Zr4CuZn [P4/mcc]
functional: r2SCAN
density ρ: 7.01 g/cm³
energy above the convex hull of competing phases: 21 meV atom⁻¹
cohesive energy (E$_{coh}$): 4.84 eV/atom
total DOS at the Fermi energy: 1.19 per eV per atom